Task: estimate the DD-r²SCAN result for Ru on Ti's site in rutile TiO2 [P42/mnm] (net spin 1 μB at charge -1 and 0 μB at charge -2) (remark: depends on the cell's size; such barriers missed their lab check, and real ones can be far lower).
Answer: electron capture barrier Eb (classical, CCD, initial charge state q = -1) 0.02 eV and Marcus barrier for electron capture in charge state -1 0.02 eV

Q: What does TASK give for N substituting for O near the a-Al2O3/a-InGa3Zn2O8 interface (2.5 Å into the amorphous InGa3Zn2O8 from interface 1) (remark: one site in one model; a metastable level in HSE06; the glass itself may hold the carrier; includes a wider rearrangement of the stack; the same calculation in HSE06 missed its lab check)?
A: The thermodynamic charge-state transition energy (+1/0) measured from the valence band top of amorphous InGa3Zn2O8 is 0.72 eV.

Q: What does HSE06-D3(BJ)//r²SCAN+rVV10 give for the reaction PH2* → PH* + H* (decomposition of an adsorbed fragment; the group's H moves to a surface Si atom that is two bonds from its site, and its P atom bonds to a surface Si atom that is two bonds from its site) at the two atoms of one dimer (Si-PH2 and Si-H) on otherwise clean Si(001)-2×1 with in-plane strain ε∥ = +3.0% (2.51 nm² cell) (remark: r2SCAN+rVV10 missed its lab check on barriers; a bare dimer is flat rather than buckled in some state; a spin crossing wasn't calculated; on this stretched face a flat dimer may be lower)?
A: The activation barrier, largest rise from a minimum to a saddle is 1.02 eV.

Q: What does r²SCAN+rVV10//rev-vdW-DF2 give for Al(CH3)3 on Al-terminated Al3Ti(110) with 17.1 preadsorbed Al atoms per nm² (1.4 nm² cell) (remark: the same calculation in rev-vdW-DF2 missed its lab check on clean surfaces; an adsorbed state may be short-lived)?
A: The adsorption energy relative to that on the clean surface (positive = destabilized) is 0.43 eV.

Task: estimate the r²SCAN ΔSCF result for F_O–N_O in cubic Sc2O3 (charge 0, atom: F with 4 Sc at 2.15 to 2.33 Å and 4 O at 2.71 to 2.76 Å, part of the defect) (remark: such values missed their lab check, which had only other elements).
Answer: ΔEB(F 1s) relative to F_O (q = +1) -0.39 eV, initial-state F 1s binding-energy shift with respect to the F_O defect with charge +1 -0.36 eV and final-state relaxation contribution to the F 1s BE shift (reference: F on the O sublattice at charge +1) -0.03 eV

Task: estimate the HSE06 on r²SCAN geometries result for an O atom (bonded to 3 Ga; 2.90 Å from the defect) at an O vacancy (charge 0; the missing O was bonded to 3 Ga; nearest metals Ga at 1.5 Å, Ga at 1.5 Å, Ga at 3.4 Å, Ga at 3.7 Å and Ga at 3.7 Å) in non-crystalline In-Ga oxide of metal composition In:Ga = 1:5 (remark: such values missed their lab check; a learned potential made the glass; includes a lasting rearrangement of the glass).
Answer: ¹⁷O quadrupole coupling constant (C_Q) 5.84 MHz

Task: estimate the HSE06-D3(BJ)//r²SCAN+rVV10 result for the reaction N-H* + InEt3 → N-InEt2* + C2H6 (first ligand exchange) on β-Si3N4(0001) with NH2 at 6.0 × 10¹⁴ cm⁻² and NH at 6.0 × 10¹⁴ cm⁻² (1.50 nm² cell).
Answer: calculated HOMO–LUMO gap of the thin slab before reaction (including surface states) 4.14 eV, position of the slab's highest filled level on the vacuum scale prior to the reaction step -4.86 eV, E_LUMO of the slab vs. vacuum (before the step) -0.72 eV, calculated gap between the highest occupied and lowest unoccupied levels of the thin slab at the transition state (surface states included) 4.21 eV, calculated E_gap (thin slab, incl. surface states, after reaction, any gas product removed) 3.86 eV and vacuum-referenced highest occupied level of the reacted slab once any volatile product has desorbed -4.82 eV

Task: estimate the rev-vdW-DF2//r²SCAN+rVV10 result for the removal of one surface atom as SiCl(g) on 4H-SiC(000-1):H (1 ML H on the top C layer) after substitution of 12.2 H nm⁻² by Cl (0.98 nm² cell) (remark: not checked against measurements; a rebuilt layer, which a real surface needn't reach; an upper bound; on the hexagonally stacked one of this polytype's two terraces).
Answer: removal energy of the most easily removed site found, with surface species providing any ligands 6.09 eV

Task: estimate the HSE06 result for I_Sb in zinc-blende GaSb (remark: a further charge may be stable).
Answer: maximum stable charge state, q_max 2 e and lower limit of the stable charge states 0.00 e

Task: estimate the LDA + Landauer transport result for Mn substituting for Al at the Σ7 (321)[-111] symmetric tilt grain boundary in CsCl-type RuAl (3.0 solute atoms per nm²) (remark: the same calculation in r2SCAN missed its lab check on pure metals' clean boundaries; the solute hardly binds there; the solute's site lies off the boundary plane; what a magnetic solute adds depends strongly on the functional; may not be converged).
Answer: solute contribution to the specific grain boundary resistance 0.41 fΩ m², RA product 1.47 fΩ m², mean probability of electron backscattering at the interface 66.8 % and ballistic Landauer conductance per unit area 0.4546 ×10¹⁵ S/m²

Task: estimate the r²SCAN on HSE06 geometries result for Si on C's site next to a vacancy of C in C [Fd-3m] (charge 0, spin 1, about D3d symmetry, nucleus: C with 3 C at 1.52 to 1.54 Å and 1 Si at 1.99 Å, with the most spin, mean of 6 alike).
Answer: Voronoi spin population of the atom 0.191 electrons

Q: What does HSE06 on r²SCAN geometries give for a Zn atom (bonded to 4 O at 1.90 to 2.16 Å) in non-crystalline Ga-Zn oxide of metal composition Ga:Zn = 1:1 (defect-free, quenched sample 3) (remark: such values missed their lab check; a learned potential made the glass)?
A: The ⁶⁷Zn quadrupole coupling C_Q (eQV_zz/h) is -27.6 MHz.

Q: What does HSE06 on r²SCAN+rVV10 geometries give for zinc blende BeO with Mg on 41.7% of the cation sites (stress-free, one quasi-random Be28Mg20O48 cell) (remark: not checked against measurements)?
A: The VBO vs. wurtzite phase, anion-site alignment is -0.22 eV and the shift of the conduction band minimum from its wurtzite-phase value, referenced to the anions is -0.14 eV.

Task: estimate the HSE06 ΔSCF on r²SCAN+rVV10 geometries result for a Sn atom (in C4H13N2OSn; bonded to 2 N and O, and to 2 O of the surface) of the adsorbed product of the step O-Sn(NMe2)3* + H2O → O-Sn(NMe2)2(OH)* + HNMe2 (earlier: Sn(NMe2)4 binds at O-H and loses NMe2 as HNMe2) on OH-terminated m-HfO2(-111) (terminal OH: 2.3 nm⁻², bridging OH: 2.3 nm⁻²) (coverage 0.76 per nm²) (remark: not checked against measurements; the product may have lower forms).
Answer: ΔBE of Sn 3d5/2 vs. 4-fold N-coordinated Sn in gas-phase Sn(N(CH3)2)4 0.21 eV

Q: What does transition-state theory with Eckart tunneling on r²SCAN-D4//ωB97X-D3(BJ) give for the gas-phase protolysis Ru(dmpd)2 + N2H4 → Ru(NH2NH)(dmpd) + Hdmpd (Hdmpd: 2,4-dimethyl-1,3-pentadiene, dmpd: 2,4-dimethylpentadienyl) (remark: the same calculation in ωB97M-V missed its lab check on rates)?
A: The log₁₀[k∞(100 °C)/(cm³ molec⁻¹ s⁻¹)] is -21.1, the log₁₀[k∞(200 °C)/(cm³ molec⁻¹ s⁻¹)] is -18.2, the log₁₀[k∞(300 °C)/(cm³ molec⁻¹ s⁻¹)] is -17.3 and the log₁₀[k∞(400 °C)/(cm³ molec⁻¹ s⁻¹)] is -16.8.

Q: What does r²SCAN molecular dynamics give for the recoil ejection of WH from the surface of initially bare W(110), then modified (added H: 28.3 per nm²) (kick along the outward normal to the group WH as a whole, which has 10 W-W and 4 W-H bonds to the surface and whose W lies 1.73 Å below the highest atom, 0.85 nm² cell at 0 K, one trajectory after a recoil of 11.28 eV, the departing fragment being the kicked atoms with any ligands that hung on them, less any that have broken away)?
A: The height gained by the departing fragment at t = 178.2 fs is 3.50 Å, the height gained by the departing fragment at t = 249.14 fs is 4.00 Å, the height gained by the departing fragment at t = 332.56 fs is 4.51 Å and the height gained by the departing fragment at t = 420.19 fs is 5.01 Å.

Q: What does r2SCAN give for an O atom (bonded to 2 In and 2 Zn; 2.75 Å from the defect) at two interstitial H from a split H2 (charge 0; as one H on metal and a hydroxyl; the metals nearest to either H are Zn at 1.7 Å, Zn at 2.0 Å, In at 2.5 Å, In at 2.6 Å and In at 2.6 Å) in amorphous indium gallium zinc oxide with an atomic ratio of In:Ga:Zn = 5:1:3 (remark: not checked against measurements; a learned potential made the glass; with the core hole its sign may differ)?
A: The O 1s binding energy shift without final-state effects, relative to the O average in the defect-free film is -0.33 eV and the defect-induced initial-state shift in the O 1s binding energy of the same atom is -0.25 eV.

Task: estimate the HSE06-D3//r²SCAN+rVV10 result for CF2 adsorbed on hydroxylated monoclinic ZrO2(001), with 7.5 bridging OH per nm² (coverage 0.93 per nm², intact) (remark: not checked against measurements; at best metastable, as a reacted form is lower in r2SCAN+rVV10).
Answer: adsorption energy, negative when adsorption is favourable -1.52 eV

Task: estimate the DD-r²SCAN result for Al_Si–N_O in hafnon (HfSiO4) (in its lowest form at each charge) (remark: the supercell may bias an open shell's anisotropy; not checked against measurements).
Answer: biaxial strain coefficient of the formation energy ((001) plane, tensile strain positive) in charge state +3, Fermi energy at the valence-band maximum -202 meV/%, lowest slope of formation energy vs. tensile strain among defect orientations, uniaxial stress along [100], charge +3, Fermi level at the valence band maximum -123 meV/% and maximum strain derivative of the defect formation energy over orientations, uniaxial tension along [100], charge state +3, Fermi level at the VBM -68 meV/%

Task: estimate the PBEsol result for the band of the Ge-H stretch of GeH bonded to three Ge (one mode per cell) at the reacting site after the step AsH3(g) → AsH2* + H* (at the two atoms of one dimer (bare Ge and bare Ge)) on adsorbate-free Ge(001)-(2x1) (2.6 nm² cell) (remark: the product may have lower forms).
Answer: bond length averaged over the stretching bonds 1.551 Å

Q: What does r²SCAN+rVV10 give for wurtzite ZnO with Al on 8.33% of the cation sites and compensating vacancies on 4.17% of the cation sites (stress-free, one quasi-random Zn42Al4O48 cell, lowest unconstrained path found for polarization reversal in 48 formula units) (remark: not checked against measurements)?
A: The polarization reversal barrier is 48.0 meV per formula unit.

Task: estimate the HSE06 ΔSCF on r²SCAN+rVV10 geometries result for a surface O atom (bonded to Si, and to Nb of the adsorbate; level with the adsorbate-free surface's top heavy atom; one of 2 alike) beside the adsorbed product of the step O-H* + O-NbCl4* → (O)2NbCl3* + HCl (earlier: NbCl5 binds at O-H and loses Cl as HCl) on amorphous SiO2 with 4.1 OH per nm² (coverage 0.69 per nm²) (remark: its lab check passed, but had no case like this; one small patch, and a learned potential made the glass; the surface is metastable, as it has a lower form; the product may have lower forms).
Answer: EB(O 1s) (adsorbate-free surface E_vac = 0, calibrated to one experimental line) 537.55 eV and O 1s BE shift from the substrate signal -0.62 eV

Task: estimate the rev-vdW-DF2 result for the band of the symmetric Mo-O stretch of O bonded to Mo and three Zn (mixed with the Zn-O stretch of O bonded to Mo and three Zn; one mode per cell) at the reacting site after the step MoO2Cl2 → MoO2Cl* + Cl* on clean (10-10) facet of wurtzite ZnO (1.3 nm² cell) (remark: not checked against measurements; the product may have lower forms).
Answer: IR band intensity per simulation cell (electric field along the surface normal) 42 km/mol

Q: What does PBE0-D3(BJ)//ωB97X-D3(BJ) give for the reactant complex of the gas-phase reaction Hf(CH3O)(MeCp)2(CH3) + Si(O)(OSiH3)2 → Hf(OSi(OCH3)(OSiH3)2)(MeCp)2(CH3) (singlet; second reactant: a molecular model of a silanone, which is an Si=O; surface modeled: silica) (remark: not checked against measurements)?
A: The 298 K enthalpy referenced to the isolated reactants is -187.8 kJ mol⁻¹.

Task: estimate the HSE06 result for wurtzite ZnO:Sc with 12.5% cation-site substitution and 6.25% of cation sites vacant for charge compensation (stress-free, one quasi-random Zn39Sc6O48 cell).
Answer: a-axis lattice parameter 3.298 Å and unit-cell parameter c 5.139 Å

Q: What does transition-state theory with Eckart tunneling on r²SCAN-D4//ωB97X-D3(BJ) give for the gas-phase protolysis Cu(acac)2 + (CH3)2NNH2 → Cu(CH3N(CH3)NH)(acac) + Hacac (Hacac: acetylacetone (enol), acac: acetylacetonate) (remark: the same calculation in ωB97M-V missed its lab check on rates)?
A: The log₁₀[k∞(100 °C)/(cm³ molec⁻¹ s⁻¹)] is -19.5, the log₁₀[k∞(200 °C)/(cm³ molec⁻¹ s⁻¹)] is -18.6, the log₁₀[k∞(300 °C)/(cm³ molec⁻¹ s⁻¹)] is -18.0 and the log₁₀[k∞(400 °C)/(cm³ molec⁻¹ s⁻¹)] is -17.5.

Q: What does TASK give for interstitial O near the interface of Hf0.5Zr0.5O2/SiO2 on Si(001) (4.6 Å into the amorphous Hf0.5Zr0.5O2 from interface 3, the second interface of SiO2 with Hf0.5Zr0.5O2, bonded to 1 Hf + 2 Zr at charge -2) (remark: one site in one model; shallow levels aren't counted)?
A: The single stable charge state over the full range of EF in the Si gap is -2 e.

Q: What does r2SCAN give for a Zn atom (bonded to 4 O; 2.43 Å from the defect) at an O vacancy holding two H (charge +2; as one H on metal and a hydroxyl; the missing O was bonded to 4 In; nearest metals In at 2.1 Å, In at 2.3 Å, In at 2.3 Å, In at 2.7 Å and Zn at 3.7 Å) in non-crystalline In-Zn oxide of metal composition In:Zn = 2:1 (remark: such values missed their lab check; a learned potential made the glass)?
A: The ⁶⁷Zn quadrupole coupling C_Q (eQV_zz/h) is -17.2 MHz and the asymmetry parameter η of the electric field gradient tensor is 0.18.

Q: What does harmonic transition-state theory on RPBE//rev-vdW-DF2 give for the reaction Rh(EtCp)(cod)* → Rh(cyclo[C(CHCH3)CHCHCHCH])(cod)* + H* on Rh(100) (cod: 1,5-cyclooctadiene)?
A: The log10 of the reaction probability per gas-surface collision at 300 °C is -8.1.

Q: What does transition-state theory with Eckart tunneling on PW6B95-D3(BJ)//ωB97X-D3(BJ) (ωB97X-V for some structures) give for the gas-phase protolysis Ru(CH3)Cp(CO)2 + HCOOH → Ru(HCOO)(CH3)(CO)2 + CpH (remark: the same calculation in ωB97M-V missed its lab check on rates; part of the path wasn't followed, so the barrier may be higher)?
A: The log₁₀[k∞(100 °C)/(cm³ molec⁻¹ s⁻¹)] is -35.7, the log₁₀[k∞(200 °C)/(cm³ molec⁻¹ s⁻¹)] is -31.3, the log₁₀[k∞(300 °C)/(cm³ molec⁻¹ s⁻¹)] is -28.4 and the log₁₀[k∞(400 °C)/(cm³ molec⁻¹ s⁻¹)] is -26.3.

Q: What does r2SCAN give for F_O in zircon-type ZrSiO4 (net spin 0 μB at charge +1 and 1 μB at charge 0) (remark: one charge is never the lowest (negative U))?
A: The mass-weighted displacement ΔQ between charge states +1 and 0 is 1.38 amu^½ Å and the maximum atomic displacement between charge states +1 and 0 is 0.17 Å.

Q: What does r²SCAN+rVV10 give for a shorted parallel-plate capacitor made of (0001)-oriented WZ Zn0.67Mg0.33O and (001)-oriented, iridium-terminated IrAl electrodes (8 cation planes thick, ordered alloy with zigzag chains of the rarer cation, CsCl-type IrAl strained to fit the film, abrupt single-domain model) (remark: not checked against measurements)?
A: The average out-of-plane polar displacement of cations relative to anions in the bulk is 0.61 Å.